* TaS2–GaSe monolayer interface: r2SCAN+rVV10 unrelaxed work of separation W_sep 0.257 J/m², monolayer–substrate separation 3.368 Å, contact work function 6.132 eV, change in E_vac after adding the 2D layer -0.387 eV
* VPd2 in contact with GaP (110): r2SCAN with HSE06 band edges (remark: this method failed its lab check) Schottky barrier to the conduction band 1.46 eV, Schottky barrier to the valence band 0.77 eV
* rhombohedral Ba3Nb2O8 (0001) grown on hexagonal Ba4Ta2O9 (0001): r2SCAN+rVV10 with HSE06 band edges VBO (Ba3Nb2O8 − Ba4Ta2O9) -0.95 eV, CBO (Ba3Nb2O8 − Ba4Ta2O9) -0.36 eV
* Lu3Zr in contact with a-SiO2: r2SCAN with HSE06 band edges (remark: a learned potential made the glass; doubtful) Schottky barrier to the valence band 5.945 eV
* P42/mnm MoO2(101) on Cmc21 Si2N2O(100): r2SCAN+rVV10 shortest interatomic distance across the interface 1.67 Å
* tetragonal Ba2SnO4 (001) grown on monoclinic Ga2O3 (100): r2SCAN+rVV10 with HSE06 band edges VBO (Ba2SnO4 − Ga2O3) 0.92 eV, CBO (Ba2SnO4 − Ga2O3) 1.18 eV
* cubic YPt3 (110) deposited on ferroelectric orthorhombic HfO2 (110): r2SCAN+rVV10 (remark: this method failed a lab check: work of separation) work of separation (WoS) 1.99 J/m²
* AuPb2 in contact with 6H-SiC (000-1): DFT-r2SCAN interfacial energy per unit area (γ_int) 1.71 J/m²
* ZrC in contact with GaP (110): r2SCAN with HSE06 band edges (remark: this method failed a lab check: a barrier's change between two contacts on one III–V crystal; this method failed a lab check: a barrier's change between two nitrides or other such compounds on Si or Ge) Schottky barrier to the conduction band 1.23 eV, Schottky barrier to the valence band 1.00 eV
* fluorite-type NiSi2 (111)/trirutile MgSb2O6 (001) stack: r2SCAN+rVV10 with HSE06 band edges (remark: this method failed a lab check: a barrier's change between two metals on one substrate) Schottky barrier to the conduction band 0.08 eV, Schottky barrier to the valence band 3.19 eV
* Pm-3n Cr3Si(110) on P63/mcm Ti5Si3(10-10): r2SCAN+rVV10 work of separation (WoS) 5.24 J/m², shortest interatomic distance across the interface 2.29 Å, Φ(Cr3Si) − Φ(Ti5Si3) 0.51 eV
* B27-TiB (210) deposited on orthorhombic TaNi3 (010): r2SCAN+rVV10 work of separation (WoS) 5.53 J/m², shortest interatomic distance across the interface 1.89 Å, Φ(TiB) − Φ(TaNi3) -0.48 eV
* trigonal ZrTe2 (0001)/SiO2 (001) [I-42d] stack: r2SCAN+rVV10 with HSE06 band edges (remark: this method failed a lab check: a barrier's change between two metals on one substrate) Schottky barrier to the conduction band 2.62 eV, Schottky barrier to the valence band 5.20 eV
* trigonal Co2AlSi2 (01-11) deposited on perovskite YScO3 (001): r2SCAN+rVV10 (remark: this method failed a lab check: work of separation) work of separation (WoS) 1.77 J/m²
* Mo3Si on Si(110), with segregated Se: r2SCAN with HSE06 band edges (remark: this method failed its lab check) Schottky barrier to the conduction band 0.37 eV, Schottky barrier to the valence band 0.74 eV
* Pm-3m BaZrO3(100) on P-6m2 WN(10-10): r2SCAN+rVV10 (remark: this method missed its lab check) film ε_∞,zz (z along the surface normal) 4.51